With HSE06, we obtain for delta-elemental chromium (001) (10.7 Å thick) a calculated energy band gap of 0.00 eV. When bulk Cr (phase not stated) is measured, the band gap is 0 eV (metallic, no gap).
Calculations on BaTi2AlO6 (space group Cm) with PBEsol+DMFT yield a largest lasting magnetic moment of any d shell in the paramagnetic regime of 0.984 μB and a max. instantaneous d moment of 1.386 μB.
Calculations on La2PtAl6Si4 (space group R-3m) with r2SCAN+SOC yield a density of states within about 0.4 eV of the Fermi energy of 0.265 states/eV per atom.
Calculations on Co substituting for Ge in alpha-GeSe (space group Pnma) (1 in 16) with PBEsol+DMFT yield a largest lasting magnetic moment of any d shell in the paramagnetic regime of 2.844 μB and a max. instantaneous d moment of 2.885 μB.
Calculations on a two-dimensional structure of H₃CdSI₃ (space group P1) (2-layer stack) with HISS yield an electron effective mass m* of 0.40 m_0.
With OFR2, we obtain for Ru_V in α-VSr₂O₄ (space group I4/mmm) (sublattice concentration 1/5) a density of states within about 0.4 eV of the Fermi energy of 0.242 states/eV per atom, a near-EF spin polarization of 71.87 %, a total spin magnetic moment of the cell of 2 μB and a largest local magnetic moment (spin contribution) of 0.627 μB.
With r²SCAN, we obtain for Lu substituting for V in A15 V3Ge (space group Pm-3n) (1 in 24) a unit-cell parameter a of 4.779 Å, a mean dopant–neighbour distance over the 14 closest atoms of 2.877 Å and a change in cell volume per atom of 2.751 %.
Calculations on Al₄Ti₂Y (100) (space group I4/mmm) (10.3 Å thick) with PBEsol yield a surface energy γ of 1.85 J/m².
With r²SCAN, we obtain for InNb₅ (space group P4/mmm) an average volume per atom of 18.6 Å³/atom.
Calculations on neutral V_Cs in IrKCs₂H₆ (space group Fm3̄m) (40 atoms per supercell) with RS-DDH yield a calculated gap between the highest occupied and lowest unoccupied levels of 0.000 eV, a total spin magnetic moment of the cell of 1 μB and a largest local magnetic moment (spin contribution) of 0.252 μB.
With HSE06, we obtain for O substituting for P in NiAs-type AlP (space group P63/mmc) (1 in 24) (remark: doubtful) a density of states within about 0.4 eV of the Fermi energy of 0.062 states/eV per atom.
With r2SCAN+rVV10, we obtain for CoAuS₂ (010) (space group P2/c) (16.6 Å thick) an electron work function of 5.10 eV.
Calculations on neutral V_Ca in Rh₂CaGe₂ (space group I4/mmm) (25 atoms per supercell) with PBEsol yield a density of states within about 0.4 eV of the Fermi energy of 0.361 states/eV per atom.
With rVV10, we obtain for NaAlP2Se6 (space group C2) an electron effective mass m* of 0.25 m_0.
Calculations on Ir₈YSr₃ (space group Cm) with r²SCAN yield a unit-cell parameter a of 9.391 Å, a lattice constant b of 5.422 Å and a unit cell dimension c of 9.356 Å.
With HSE06, we obtain for Zn₄PtY₅ (110) (space group P4/mmm) (7.5 Å thick) an electron work function of 3.54 eV.
Calculations on scandium orthoarsenate (space group Cmcm) with GAM yield an electron effective mass m* of 0.84 m_0.
With rev-vdW-DF2, we obtain for the (101) surface of Hf3Si2 (space group P4/mbm) (8.0 Å film) a calculated energy band gap of 0.00 eV.
With r²SCAN, we obtain for chalcopyrite SnMgSb₂ an average volume per atom of 34.8 Å³/atom.
Calculations on C substituting for N (next to 1 Al) in Ga2AlNAs2 (space group P3m1) (25% C) with r²SCAN yield a unit-cell parameter a of 3.732 Å, a unit cell dimension c of 18.69 Å, an avg. dopant–NN distance of 1.942 Å and a change in cell volume per atom of 0.036 %.
Calculations on a neutral Te vacancy (site 1 of 6) in Cd4HgZnTe6 (space group Cm) (36-atom cell) with PBEsol+D3 yield a calculated widest band gap in the vicinity of the Fermi level of 0.849 eV and a calculated gap between the highest occupied and lowest unoccupied levels of 0.849 eV.
With r²SCAN, we obtain for NiFeK₂Cl₆ (space group C2) a magnetic moment per atom of 0.60 μB per atom.
With PBEsol, we obtain for Sn₄CdTe₅ (100) (space group I4/m) (9.8 Å thick) an average nearest-neighbour interatomic distance of 2.958 Å, a film thickness t from the outermost nuclear positions of 8.873 Å and a separation of the closest pair of atoms of 2.906 Å.
With BLYP+D3, we obtain for LuNa₃Cl₆ (112̄0) (space group R3̄) (14.0 Å thick) a CBM depth below vacuum of 1.95 eV.